First-principles data

an As vacancy near the interface of pseudomorphic Al0.25Ga0.75As on GaAs(001) (5.0 Å into the Al0.25Ga0.75As from interface 1, at a site bonded to 1 Al + 3 Ga) was studied in HSE (remark: one site in one model; one charge is only metastable; this method missed its lab check), where its Et − Ev (+2/+1), Al₀.₂₅Ga₀.₇₅As equals -0.20 eV and its conduction band minimum of Al₀.₂₅Ga₀.₇₅As minus the (+2/+1) charge transition level equals 1.77 eV.